When BiSb3Se6 (Pm, No. 6) is calculated with HSE06+D3(BJ) (remark: doubtful: it includes the strain energy of another functional's geometry), the energy relative to the composition-weighted average of Bi2Se3 and Sb2Se3 in their R-3m forms is 0.228 meV/atom.